DFT-PBEsol gives GaRhPdTi [I-4m2, tetragonal] a formation energy per atom of -0.8 eV atom⁻¹.

SevenNet-l3i5 (machine-learned potential) predicts that Ti3Fe2Zn [P4/mmm] (at 7.5 GPa) has a lowest Γ-point phonon frequency excluding acoustic modes (imaginary reported as negative) of 104.5 1/cm.

DFT-PBEsol predicts that Ir2Hf [Cmmm, orthorhombic] has a Debye temperature derived from elastic moduli of 344.0 K.

vdW-DF predicts that RhAlF6 [R-3, rhombohedral] has a computed band gap Eg of 1.7 eV.

optB88-vdW gives ZnGe2O5 [C2/c, monoclinic] (remark: doubtful) a hole conductivity effective mass (directional harmonic mean) of 2.371 m_0.

DFT-HSE06 gives MgCr4 [I4/m, tetragonal] a D(E) averaged from about 0.2 eV below to about 0.2 eV above EF of 0.505 states/eV per atom.

DFT-HSE06 predicts that AlLi2 [Cmcm, orthorhombic] (fixed Li2Ga cell) has a lowest Γ-point phonon frequency excluding acoustic modes (imaginary reported as negative) of 128.0 1/cm.

DFT-PBEsol gives Cs2AgAs [Cmcm] (+1.5% biaxial strain in the (001) plane) (remark: doubtful) an orientationally averaged electronic relative permittivity εr,∞ of 7.350 and a static refractive index n(0) averaged over directions of 2.711.